Computed values

formula; system; method; remark; result
the gas-phase abstraction Ru(C2H5)Cp(CO)2 + H → Ru(C2H4)Cp(CO)2 + H2; -; ωB97M-V//ωB97X-D3(BJ); -; "Eckart tunnelling factor κ at 100 °C for the highest TS 3.8; Eckart tunnelling factor κ at 200 °C for the highest TS 2.3; Eckart tunnelling factor κ at 300 °C for the highest TS 1.8; Eckart tunnelling factor κ at 400 °C for the highest TS 1.5"
V_O defect in the interface region of a-SiO2 on a-InGaZnO4, interface model 2; 5.4 Å into the amorphous SiO2 from interface 1, total charge 0, reaction: Si-Si + HF → Si-F + H-Si; HISS + transition-state theory with a kT/h prefactor; "one path at one site in one model; not checked against measurements"; "base-10 logarithm of the zero-point-corrected forward rate in s⁻¹ at 125 °C -13.9; base-10 logarithm of the zero-point-corrected forward rate in s⁻¹ at 400 °C -2.7; log10 of the backward rate constant in s⁻¹, including ZPE correction, at 125 °C -25.4; log10 of the backward rate constant in s⁻¹, including ZPE correction, at 400 °C -9.5"
the gas-phase protolysis MoH2Cp2 + HCl → MoH2CpCl + CpH; -; transition-state theory with Eckart tunneling on ωB97M-V//ωB97X-D3(BJ); this method missed its lab check on rates; "log10 k_HPL at 100 °C (k in cm³/molecule/s) -30.4; log10 k_HPL at 200 °C (k in cm³/molecule/s) -26.7; log10 k_HPL at 300 °C (k in cm³/molecule/s) -24.3; log10 k_HPL at 400 °C (k in cm³/molecule/s) -22.6"
H at a subsurface interstitial site of Pd(111); 1.7 H nm⁻², minimum-energy subsurface site no deeper than 2.15 Å; BEEF-vdW on rescaled rev-vdW-DF2 geometries; the same calculation in rev-vdW-DF2 missed its lab check on pure metals; "E_abs = E(host + H) − E(host) − ½ E(H2, gas) -0.01 eV; relative energy (on-surface hydrogen taken as zero) 0.33 eV"
(001)-oriented ferroelectric PbTiO3 film (P4mm) sandwiched between short-circuited iridium-terminated IrAl(001) electrodes; 16 cation planes thick, ending in TiO2 below and PbO above, CsCl-type IrAl strained to fit the film, abrupt single-domain model, polarized toward the top interface; PBEsol on r²SCAN+rVV10 geometries; "the same calculation in HSE06 missed its lab check; the electrode is strained by up to 8.3%"; "φ_Bn at the interface where P points from the electrode into the film 0.62 eV; n-type SBH (polarization into the interface) 0.59 eV; hole barrier height for polarization directed away from the interface 1.08 eV; Schottky barrier for holes Φ_Bp (P toward the contact) 1.11 eV"
non-crystalline SiO2 with 4.1 surface OH groups per square nanometer; reaction O-H* + SiMe3Cl → O-SiMe3* + HCl (SiMe3Cl = chlorotrimethylsilane), lateral cell area 1.45 nm², under 10 Pa of gas; transition-state theory on ωB97M-V//r²SCAN+rVV10; "r2SCAN+rVV10 missed its lab check on sticking probabilities; one patch of a glass that a learned potential made; the slab has a lower form"; "base-10 logarithm of the per-site net rate in s⁻¹ at 150 °C, assuming no competing reactions -8.4; base-10 logarithm of the per-site net rate in s⁻¹ at 250 °C, assuming no competing reactions -6.9; base-10 logarithm of the per-site net rate in s⁻¹ at 350 °C, assuming no competing reactions -5.9; base-10 logarithm of the per-site net rate in s⁻¹ at 450 °C, assuming no competing reactions -5.2"
MoCl5 adsorbed on bare bixbyite Y2O3(111); coverage 0.52 per nm², reacted: split into MoCl4 (on O and Y) and Cl (on Y), 1 Mo-Cl bond opened; HSE06-D3//r²SCAN+rVV10; "not checked against measurements; other products may be lower"; E_ads for reactive adsorption from the gas phase (negative if exothermic) -4.96 eV
gas-phase reaction SeH(OH) → Se + H2O; -; transition-state theory on PBE0-D3(BJ); "not checked against measurements; the products need a change of spin"; "common logarithm of the unimolecular rate coefficient in the high-pressure limit (s⁻¹), 200 °C -6.3; common logarithm of the unimolecular rate coefficient in the high-pressure limit (s⁻¹), 300 °C -2.9; common logarithm of the unimolecular rate coefficient in the high-pressure limit (s⁻¹), 400 °C -0.5"
bare (100) face of TiN; "reaction MoO2Cl2 → MoO2Cl2* (between the inhibitors) at a full inhibitor layer of aniline (bound by aniline → C6H6N* + ½ H2; 4.5 per nm²), lateral cell area 1.78 nm², under 10 Pa of gas"; transition-state theory on rev-vdW-DF2//r²SCAN+rVV10; "not checked against measurements; from a constrained structure, not a true saddle; its electronic state is in doubt; the top may be a constrained point on the way into the layer; with estimated vibrations"; "base-10 logarithm of the per-site net rate in s⁻¹ at 250 °C, assuming no competing reactions -11.1; base-10 logarithm of the per-site net rate in s⁻¹ at 400 °C, assuming no competing reactions -8.7; base-10 logarithm of the per-site net rate in s⁻¹ at 550 °C, assuming no competing reactions -7.2"
wurtzite ZnO co-doped with Li (8.33% of cation sites) and Ga (8.33% of cation sites); relaxed lattice parameters and positions (zero stress), one Zn40Li4Ga4O48 SQS, no configurational averaging; LDA; not checked against measurements; "basal-plane static dielectric constant at fixed strain 9.36; low-frequency dielectric constant for E ∥ c, clamped cell 10.27"
wurtzite AlN with B on 4.17% of the cation sites; (0001) film at 0% biaxial strain, one quasi-random Al46B2N48 cell; LDA; the same calculation in r2SCAN+rVV10 missed its lab check; "high-frequency dielectric constant perpendicular to the c axis 4.49; electronic contribution-only relative permittivity ε_∞,33, 3 ∥ c 4.70"
isolated Be⁰–Te⁰ atom pair; lowest-energy state found, zero impact parameter, as a function of c.m. collision energy; scalar-relativistic LDA; not checked against measurements; "r_min(E = 1000 eV) 0.3739 angstrom; r_min(E = 3000 eV) 0.2331 angstrom"